r2SCAN+rVV10 shifted to the HSE06 gap predicts that C$_{2}$H$_{7}$N$_{3}$S in P2$_{1}$/c, monoclinic has a direct absorption onset at α = 1 μm⁻¹ of 5.00 eV, a calculated onset–gap separation (E$_{onset}$ − E$_{gap}$) of 0.03 eV, a direct absorption onset at α = 10 μm⁻¹ of 5.22 eV, a direct optical absorption coefficient α at λ = 589 nm of 0.00 per μm and a maximum theoretical PV efficiency for a 0.5-micrometer-thick absorber (direct absorption only) of 0.0 %.
r2SCAN shifted to the HSE06 gap predicts that Gd(SH)$_{3}$ in P6$_{3}$/m, hexagonal has a long-wavelength index of refraction of 2.18, an ion-clamped dielectric constant of 4.75, an index of refraction n for 589 nm light of 2.26, a double refraction at long wavelengths of 0.008, a birefringence at a wavelength of 589 nm of 0.016 and an Abbe's number of 19.